Calculated properties

rev-vdW-DF2//r2SCAN+rVV10 predicts that the etch reaction ZrF4(s) + 4 CH3OH(g) → Zr(OCH3)4(g) + 4 HF(g) of bulk ZrF4 (C2/c) (remark: only r2SCAN+rVV10 has a lab check's verdict) has an overall reaction energy per atom removed of 3.70 eV. rev-vdW-DF2 predicts that the reaction cyclo[CH2CH2CH2CHCH]* → cyclo[CH2CH2CHCHCH]* + H* on Al-terminated RuAl(100) (remark: not checked against measurements) has a reaction energy (each species adsorbed separately) of 0.23 eV. r2SCAN predicts that substitutional C on the Ga site in GaP (gallium phosphide) (defect charge -1, C relaxes away from the ideal site) has a distance from C to P (the 3 nearest P among the neighbors of C and of its starting site) of 1.82 Å, a stretching force constant between C and P (the 3 nearest P among the neighbors of C and of its starting site) of 11.0 eV/Å², a distance from C to P (the 4th nearest P among the neighbors of C and of its starting site) of 3.13 Å and a stretching force constant between C and P (the 4th nearest P among the neighbors of C and of its starting site) of 0.9 eV/Å². r2SCAN with semicore states predicts that an O atom (bonded to 1 In, 1 Ga and 2 Zn at 1.87 to 2.31 Å) in a-InGaZnO (In:Ga:Zn = 5:1:3) (pristine structure from quench run 4) (remark: such values missed their lab check; a learned potential made the glass) has a quadrupole coupling C_Q of ¹⁷O of 3.73 MHz. PBEsol ΔSCF on r2SCAN+rVV10 geometries predicts that a C atom (in C16H41HfN4; bonded to 3 H and C; C-C 1.53 Å; one of 7 alike) of reacted Hf(NEt2)4 (turned into C16H41HfN4 (with H from the slab, on O)) on a-SiO2 with OH coverage of 4.1 nm⁻² (θ = 0.34 nm⁻²) (remark: not checked against measurements; one small patch, and a learned potential made the glass; the surface is metastable, as it has a lower form; other products may be lower) has a core-level C 1s binding-energy shift (relative to C bonded to 3 H and C in gaseous Hf(NEt2)4) of 0.26 eV. rev-vdW-DF2 gives MoCl5(a) → MoCl4(a) + Cl(a) on the Mo(110) facet (remark: this method missed its lab check; the path may rise further; it probably has a faster way to split; only an estimate, as no saddle converged; further bonds break past the saddle; the top lies below the separated reactants or products) an activation barrier from the adsorbed reactant of -0.02 eV and an energy of the transition state relative to the gas-phase reactant of -6.35 eV. PBEsol predicts that vacancy-compensated Dy-doped ZrO2 in the antipolar Pbca structure, 6.25% Dy on cation sites, 1.56% V_O on O sites (fully relaxed, single Zr30Dy2O63 SQS) (remark: not checked against measurements) has a shortest edge of the pseudocubic cell of 5.040 Å, a middle edge of the pseudocubic cell of 5.101 Å and a longest edge of the pseudocubic cell of 5.260 Å. CCSD(T)//ωB97X-D3(BJ) predicts that the dipolar dissociation (DD) channel e⁻ + ZrCl(NH2)3 → Cl⁻ + [Zr(NH2)3]⁺ + e⁻ (gas phase) (remark: not checked against measurements) has a thermochemical threshold energy at 0 K of 7.51 eV. HSE06 on r2SCAN geometries gives an O atom (bonded to 2 In and 1 Ga; 3.11 Å from the defect) at an O vacancy (charge +2; the missing O was bonded to 2 In and 1 Zn; nearest metals Zn at 2.0 Å, In at 2.0 Å, In at 2.6 Å, Ga at 3.1 Å and Ga at 3.2 Å) in a-InGaZnO4 (cooling rate 270 K/ps) (remark: such values missed their lab check; a learned potential made the glass) a quadrupole coupling C_Q of ¹⁷O of 5.19 MHz. rev-vdW-DF2 on r2SCAN+rVV10 geometries predicts that Bi adatom on free-standing 1H-MoTe2 monolayer with a Mo monovacancy (remark: not checked against measurements; leaving the opening costs more) has a barrier to pass through the sheet from its deepest site of 2.20 eV. transition-state theory with Eckart tunneling on PBE0-D3(BJ)//ωB97X-D3(BJ) predicts that gas-phase abstraction from MoCl5 by atomic hydrogen to form MoCl4 and HCl (remark: not checked against measurements) has a log10 of the rate constant in cm³ molecule⁻¹ s⁻¹ (100 °C, high-pressure limit) of -9.8, a log10 of the rate constant in cm³ molecule⁻¹ s⁻¹ (200 °C, high-pressure limit) of -9.9, a log10 of the rate constant in cm³ molecule⁻¹ s⁻¹ (300 °C, high-pressure limit) of -9.9 and a log10 of the rate constant in cm³ molecule⁻¹ s⁻¹ (400 °C, high-pressure limit) of -9.9. r2SCAN+rVV10//rev-vdW-DF2 gives CH3CCCCH2* on Co/Si-terminated CoSi2(110) (remark: the same calculation in rev-vdW-DF2 missed its lab check) a formation energy (against CH4(g) and H2(g)) of 5.70 eV. DD-RSH-CAM gives substitutional B on the Be site in alpha-beryllium oxide a distance from the B atom to its nearest neighbour, O (charge +1) of 1.50 Å, a displacement of the B atom from the lattice site (charge +1) of 0.01 Å, a distance from the B atom to its nearest neighbour, O (charge -1) of 1.52 Å and a displacement of the B atom from the lattice site (charge -1) of 0.78 Å. rev-vdW-DF2 on r2SCAN+rVV10 geometries predicts that the reaction Si-N + CH3OH → Si-OCH3 + H-N of one molecule with one Si-N bond in amorphous hydrogenated silicon carbonitride (a-SiCN:H) containing 39 at.% hydrogen (Si36N22C28H54 model) (lowest among the bonds of this kind examined) (remark: the same calculation in r2SCAN+rVV10 missed its lab check on reaction energies; the glass is a bond-switching model) has a reaction energy (from the free gas and the empty glass, negative if favourable) of -1.60 eV. DD-RSH-CAM gives substitutional Sc on the Hf site in t-hafnia a distance from the Sc atom to its nearest neighbour, O (charge +1) of 2.00 Å, a displacement of the Sc atom from the lattice site (charge +1) of 0.30 Å, a distance from the Sc atom to its nearest neighbour, O (charge -1) of 2.08 Å and a displacement of the Sc atom from the lattice site (charge -1) of 0.01 Å. r2SCAN on HSE06 geometries predicts that a vacancy of Si in HfSiO4 (I41/amd) (charge -3, spin 1/2, about Cs symmetry, nucleus: O with 2 Hf at 1.91 to 1.97 Å, 2.6 Å from the atom with the most spin) (remark: this charge is never the stable one) has a quadrupole coupling eQVzz/h of ¹⁷O of 2.10 MHz and a net spin on the atom (in its Voronoi cell) of 0.020 electrons. DD-r2SCAN predicts that substitutional Mo on the Si site in 4H-silicon carbide (ground-state configuration in each charge state) (remark: not checked against measurements) has a transition level above valence band (+1/0) of 1.25 eV, a pressure coefficient of the transition level's height above the valence band (+1/0) of 10 meV/GPa and a pressure coefficient of the transition level's depth below the conduction band (+1/0) of -7 meV/GPa. rev-vdW-DF2//r2SCAN+rVV10 predicts that Si0.5Ge0.5(100)-(2×1), with one H on each dimer atom, after replacing 0.8 H per nm² by Cl (1.23 nm² cell) (remark: one random arrangement of the alloy; r2SCAN+rVV10 missed its lab check on level shifts) has a shift of the vacuum level from the unmodified surface (against the potential deep in the slab) of 0.18 eV. HSE06 predicts that hydrogen interstitial (H_i) in a-In-Ga-Zn-O with In:Ga:Zn = 2:1:3 (average over samples, Fermi energy at the conduction band bottom, with respect to ½H2) (remark: a learned potential made the glass; the activation energy is too high, to judge by measurements) has a lowest formation energy plus long-range migration barrier (charge +1) of 0.10 eV. PBEsol gives CaRu2P2 (I4/mmm) (r2SCAN structure) a product ρλ of resistivity and mean free path (constant mean free path, along a) of 21.6 ×10⁻¹⁶ Ω m², a product ρλ of resistivity and mean free path (constant mean free path, along c) of 14.1 ×10⁻¹⁶ Ω m² and a product ρλ of resistivity and mean free path (constant mean free path, from the conductivity's mean over directions) of 18.4 ×10⁻¹⁶ Ω m². r2SCAN gives an O atom (bonded to 3 In and 1 Zn at 2.06 to 2.20 Å) in a-InGaZnO (In:Ga:Zn = 5:1:6) (pristine structure from quench run 2) (remark: such values missed their lab check; a learned potential made the glass) a quadrupole coupling C_Q of ¹⁷O of -1.94 MHz and a field-gradient asymmetry η of 0.55. TASK gives Sn_Ga+F near the a-SiO2/a-InGaZnO4 interface (model 2) (2.5 Å deep in a-InGaZnO4, measured from interface 1) (remark: one site in one model; one charge is only metastable; includes a wider rearrangement of the stack; the same calculation in HSE06 missed its lab check) a transition level above valence band of amorphous InGaZnO4 (+1/0) of -3.43 eV. ωB97M-V//ωB97X-D3(BJ) predicts that the gas-phase ligand exchange Ir(acac)(CO)2 + AlH(CH3)2 → IrH(CO)2 + Al(acac)(CH3)2 (acac: acetylacetonate) (remark: not checked against measurements) has a reaction enthalpy at 298 K of -74.0 kJ/mol, a Gibbs energy of reaction at 100 °C and 1 bar of -79.8 kJ/mol, a Gibbs energy of reaction at 200 °C and 1 bar of -82.0 kJ/mol, a Gibbs energy of reaction at 300 °C and 1 bar of -84.3 kJ/mol and a Gibbs energy of reaction at 400 °C and 1 bar of -86.8 kJ/mol. r2SCAN+rVV10 gives SiMe2Cl2 adsorbed on bare Cu(111) (not dissociated, surface concentration 1.14E14 cm-2) (remark: this method missed its lab check; at best metastable, as a reacted form is lower in r2SCAN+rVV10) an adsorption energy (negative if bound) of -0.55 eV.